PET-MAD-S 1.6 (machine-learned potential) predicts that ScHfTe4 (space group P2/m) (remark: doubtful: it includes the strain energy of another functional's geometry) has an E_f of -1.03 eV atom⁻¹.
vdW-DF-C09 predicts that CoCuCrS4 (space group P222) has a DOS within ~0.4 eV of EF of 0.595 states/eV per atom, a degree of spin polarisation around EF of -33.55 %, a largest atomic spin magnetic moment of 1.161 Bohr magnetons and a ΔE_mix vs. P-42m Cu2CrS4 and P-42m Co2CrS4 of 20.62 meV atom⁻¹.
r2SCAN predicts that SrPdTe (space group I4_1md) (remark: doubtful: the gap is so narrow that the bands may be inverted) has a CBM effective mass of 0.82 m0.
PBEsol predicts that a neutral Rh antisite on the Ga site (5-fold site) in LaRhGa3 (space group I4mm) (25-atom supercell) has a DOS within ~0.4 eV of EF of 0.584 states/eV per atom.
r2SCAN predicts that ordered In0.625Ga0.375P (space group Cm) has a calculated width of the largest electronic gap close to EF of 1.022 eV and a calculated occupied-unoccupied gap of 1.022 eV.
r2SCAN gives the (1 1 0) CoNi3Cu2 surface (space group P4mm) (7.0 Å thick) an electron work function of 4.62 eV.
optB86b-vdW predicts that the (101) surface of ZrNbN (space group P4/nmm) (9.1 Å film) has a calculated electronic band gap of 0.00 eV.
PBEsol predicts that ZrNb2Mo (space group P4/mmm) has a DOS within ~0.2 eV of EF of 1.184 states/eV per atom, an average vF of 4.354 10⁵ m/s, a VRH shear modulus G of 51.21 GPa, a VRH-averaged elastic modulus E of 139.0 GPa, an elastic stiffness constant C11 of 285.9 GPa and an elastic stiffness constant C12 of 113.8 GPa.
r2SCAN gives CrMo3C2N2 (space group P3m1) a lattice constant a of 2.833 Å and a length of lattice vector c of 11.13 Å.
HSE06 predicts that a (10-10)-oriented film of PrCd2 (~9 Å thick) has a magnetic moment per atom of 1.06 μB/atom.
BEEF-vdW gives a Cl-on-P substitution in YRu4P12 (space group Im-3) (on 1 of 24 sublattice sites) (remark: doubtful: it includes the strain energy of another functional's geometry) a substitution energy E_sub of 0.63 eV.
SCAN predicts that the (0 1 0) Cs2TlAs surface (space group P2_1/m) (9.9 Å thick) has an ionization potential of 2.38 eV.
r2SCAN gives an Ag-on-Cu substitution (next to 9 Cu and 3 Ni) in CoNi3Cu3 (space group R3m) (16.7% Ag doping) a lattice constant a of 2.526 Å, a length of lattice vector c of 43.47 Å, an average nearest-neighbor distance at the 12-coordinate dopant site of 2.647 Å and a ΔV_atom/V_atom of 4.564 %.
r2SCAN+SOC gives a Sn-on-Pd substitution (site 1 of 2) in D022 NbPd3 (space group I4/mmm) (on 1 of 27 sublattice sites) a DOS within ~0.4 eV of EF of 0.484 states/eV per atom.
r2SCAN predicts that neutral interstitial C in RhPd3 (space group Pm-3m) (32-site supercell, μ_Pd at the Pd-rich limit) (remark: doubtful) has an energy of formation of 0.42 eV.
r2SCAN+SOC predicts that a Sb-on-P substitution (8-fold site) in La2Cu2P3 (space group P-1) (on 1 of 12 sublattice sites) (remark: doubtful: it includes the strain energy of another functional's geometry) has a substitution energy E_sub of 1.00 eV.